DFT results

When one impact of a neutral 50 eV Kr atom on fluorinated monoclinic HfO2(-111), with 18.3 F per nm² (incident along the normal, on a line that passes 1.14 Å from F 1.0 Å above the top and 1.30 Å from Hf 0.5 Å below the top, slab at 0 K) is calculated with r²SCAN molecular dynamics (remark: not checked against measurements; a longer run might end differently; one trajectory, not a mean), the number of the slab's bonds left broken (between the atoms that remain, after relaxing) is 3 and the number of new bonds in the slab (between the atoms that remain, after relaxing) is 1.
When one impact of a neutral 25 eV Ne atom on Br-Si(100)(2×1) with one Si-Br bond on each dimer atom (normal incidence, b(Br) = 0.93 Å and b(Si) = 0.70 Å, with Br 2.1 Å above the top and Si at it, Ts = 0 K) is calculated with r²SCAN molecular dynamics (remark: not checked against measurements; one trajectory, not a mean), the number of the slab's bonds left broken (between the atoms that remain, after relaxing) is 2 and the number of new bonds in the slab (between the atoms that remain, after relaxing) is 2.
When one impact of a neutral 15 eV Ar atom on (10-10) face of GaN with no adsorbed species (incident along the normal, aimed at a point 0.1 Å from the middle of the widest gap between the top atoms, on a line that passes 1.64 Å from N at the top and 1.73 Å from Ga 0.3 Å below the top, slab at 0 K) is calculated with r²SCAN molecular dynamics (remark: not checked against measurements; one trajectory, not a mean), the number of the slab's bonds left broken is 0.00.
We ran RPBE molecular dynamics on one impact of a neutral 25 eV O atom on amorphous SiO2 with a free OH surface concentration of 1.4 × 10¹⁴ cm⁻² (incident along the normal, aimed at a point 0.1 Å from the highest Si atom, on a line that passes 1.28 Å from O at the top and 1.96 Å from H 0.1 Å above the top, slab at 0 K) (remark: not checked against measurements; one trajectory, not a mean; a learned potential made the glass) and found that its number of the slab's bonds left broken (between the atoms that remain, after relaxing) is 0.00.
When one impact of a neutral 35 eV Ar atom on rearranged form of amorphous Si3N4 with F and NH (incident along the normal, aimed at a point 0.1 Å from the highest Si atom, on a line that passes 0.69 Å from F 0.6 Å above the top and 0.10 Å from Si 0.8 Å below the top, slab at 0 K) is calculated with r²SCAN molecular dynamics (remark: not checked against measurements; a longer run might end differently; one trajectory, not a mean; a learned potential made the glass), the number of the slab's bonds left broken (between the atoms that remain, after relaxing) is 4 and the number of new bonds in the slab (between the atoms that remain, after relaxing) is 5.
We ran r²SCAN molecular dynamics on one impact of a neutral 25 eV O atom on bare (111) face of Cu (normal incidence, aim line 0.71 Å off one topmost Cu and 1.90 Å off a second topmost Cu, 0 K) (remark: not checked against measurements; one trajectory, not a mean) and found that its number of the slab's bonds left broken is 0.00.